A (112̄0)-oriented surface of TiNb₃C₂Ge₂ in No. 156 (7.9 Å film) was studied in r2SCAN meta-GGA, where its density of states within about 0.2 eV of the Fermi level equals 0.489 states/eV per atom. As_P in Zr₅P₂S₄ in No. 166 (1 in 6) was studied in HSE06+D3(BJ) (remark: doubtful: it includes the strain energy of another functional's geometry), where its substitution energy equals 0.80 eV. Within DFT (PBEsol), a (001)-oriented surface of intermetallic FeRh₂Al₈ in No. 71 (5.3 Å film) (remark: not the ground state) is found to have a surface energy of 1.84 J/m². Within DFT (PBEsol), the (100) surface of K3VO4 in I-42m (5.6 Å film) is found to have an ionization potential of 3.73 eV. Within HISS, Scᵢ× in intermetallic Sc₆PtBi₂ in No. 157 (27-atom cell) is found to have a density of states within about 0.4 eV of the Fermi level of 0.580 states/eV per atom. Sn_Bi in intermetallic Sr₃Bi₂ in No. 164 (1 in 12) was studied in r2SCAN+D3(BJ) (remark: doubtful: the moment doesn't fit the electron count, so bands are partly filled on this k-mesh), where its net spin moment of the cell equals 0.896 μB and its largest spin moment on one atom equals 0.302 μB. AuLaPH in No. 156 was studied in PET-OMat-S+D3(BJ) (machine-learned potential), where its elastic constant C44 equals 58.54 GPa, its Poisson's ratio (Hill average) equals 0.269, its longitudinal speed of sound in a polycrystal equals 4.201 km/s, its transverse speed of sound in a polycrystal equals 2.362 km/s and its elastic Debye temperature equals 303.5 K. Ni substituting for Al in YPd2Al in P63/mmc (1 in 8) was studied in MACE-MPA-0 (machine-learned potential), where its substitution energy equals 1.57 eV. Hg_Zn in intermetallic ZrCo₂Zn in No. 123 (1 in 8) was studied in DFT (PBEsol), where its substitution energy equals 0.69 eV. Within HSE12s+SOC, a (010)-oriented surface of intermetallic LaNi₂Al₅ in No. 71 (10.5 Å film) is found to have a density of states within about 0.2 eV of the Fermi level of 0.336 states/eV per atom. intermetallic SrIn₂Bi in No. 59 was studied in r2SCAN meta-GGA, where its volume equals 32.2 Å³ per atom. A (100)-oriented surface of intermetallic WPt₂Ni in No. 139 (5.7 Å film) was studied in DFT (PBEsol), where its surface energy equals 2.95 J/m². Br_O (6-fold site) in tetragonal HfSrO₃ (1 in 18) was studied in TM, where its theoretical widest gap near the Fermi level equals 3.986 eV and its theoretical gap between filled and empty levels equals 0.000 eV. Experimentally, undoped HfSrO3 (cubic perovskite, Pm-3m) has a band gap of 6.1 eV. V_Ta× (site 2 of 3) in intermetallic Ta₃Mo in No. 139 (32-atom cell) was studied in r2SCAN meta-GGA, where its density of states within about 0.4 eV of the Fermi level equals 1.053 states/eV per atom. Within r2SCAN meta-GGA, intermetallic TiMo₂Ga₂ in No. 127 is found to have a density of states within about 0.2 eV of the Fermi level of 0.347 states/eV per atom. Within HSE06 hybrid DFT, a slab model of the (101̄1) surface of intermetallic Mg₈Ag₆Sn (about 13 Å thick (on the ordered crystal's own axes)) is found to have a theoretical band gap of 0.00 eV. Within DFT (PBEsol), ZnBeTeS in No. 8 is found to have a transverse speed of sound in a polycrystal of 2.746 km/s and an elastic Debye temperature of 332.2 K. Within optB88-vdW, Cᵢ× in barium zinc bismuth antimonide (BaZnBiSb) in No. 12 (32-atom cell) is found to have a density of states within about 0.4 eV of the Fermi level of 0.250 states/eV per atom. HfGeO₄ in No. 18 was studied in DFT (PBEsol), where its lowest optical phonon at the zone centre (negative if imaginary) equals 102.8 cm⁻¹, its mean electronic relative permittivity equals 4.828 and its long-wavelength refractive index (mean over directions) equals 2.197. Within SOGGA, a (100)-oriented surface of intermetallic RuCoNi in No. 12 (15.7 Å film) (remark: doubtful) is found to have a work function of 4.53 eV. A neutral Sn-on-Pt antisite (site 2 of 4) in Zr2Pt9Sn in P4/mmm (24-atom cell, from the pure elements) was studied in MACE-MPA-0 (machine-learned potential), where its formation energy equals 1.58 eV. Within BEEF-vdW, a (001)-oriented surface of intermetallic YCu₄ in No. 139 (8.9 Å film) is found to have a work function of 3.64 eV. Within TM, V_Sn× in intermetallic Pt₅Sn in No. 65 (36-atom cell, Sn-rich) (remark: doubtful: it includes the strain energy of another functional's geometry) is found to have a formation energy of 3.21 eV. A (100)-oriented surface of intermetallic ZrPd₂Al₅ in No. 139 (8.2 Å film) was studied in EAM (force field), where its surface energy equals 1.14 J/m². Within HSE06 hybrid DFT, the (010) surface of SrRh2Ga2 in Fddd (10.5 Å film) (remark: doubtful: it includes the strain energy of another functional's geometry) is found to have a surface energy of 1.46 J/m². Within r2SCAN meta-GGA, tantalum oxide (Ta₂O₅) in No. 59 is found to have a lattice constant a of 3.836 Å, a lattice constant b of 13.01 Å and a lattice constant c of 3.876 Å. A (101̄0)-oriented surface of rubidium potassium rhodium chloride (Rb₂KRhCl₆) in No. 164 (12.1 Å film) was studied in sX-LDA, where its theoretical smallest direct gap equals 3.760 eV. Within ωB97X, V_O× (site 2 of 4) in cadmium zinc oxide (CdZn₆O₇) in No. 44 (28-atom cell) is found to have a theoretical widest gap near the Fermi level of 6.236 eV and a theoretical gap between filled and empty levels of 6.236 eV. Zn_Ga (10-fold site) in intermetallic ScFeGa₃ in No. 221 (1 in 18) was studied in DFT (PBEsol), where its density of states within about 0.4 eV of the Fermi level equals 0.517 states/eV per atom, its spin polarisation near the Fermi level equals -10.82 %, its net spin moment of the cell equals 2.495 μB and its largest spin moment on one atom equals 0.555 μB. V_Hf× (7-fold site) in hafnium copper antimonide (Hf₅CuSb₃) in No. 193 (36-atom cell, from the pure elements) was studied in DFT (PBEsol), where its formation energy equals 1.72 eV. A freestanding sheet of hafnium tin platinum selenide (HfSnPtSe₆) in No. 146 (1 layer) was studied in rVV10, where its mean electron effective mass equals 1.27 electron masses. A neutral O vacancy in HCoO2 in R-3m (64-atom cell) was studied in B1WC, where its theoretical widest gap near the Fermi level equals 2.734 eV and its theoretical gap between filled and empty levels equals 2.734 eV.